First-principles data

Task: estimate the HSE06 result for a Sn–W defect pair (Sn_{Hf}–W_{Hf}) in monoclinic HfO2 (charge +1, spin 1/2, about C1 symmetry, nucleus: Hf with 7 O at 2.03 to 2.23 Å, 3.43 Å from the atom with the most spin) (remark: hardly checked against measurements for such a metal; the isotropic part lacks core polarization).
Answer: principal ¹⁷⁷Hf hyperfine value (smallest in size) 24.7 MHz, principal ¹⁷⁷Hf hyperfine value (middle in size) 25.4 MHz and principal ¹⁷⁷Hf hyperfine value (largest in size) 28.0 MHz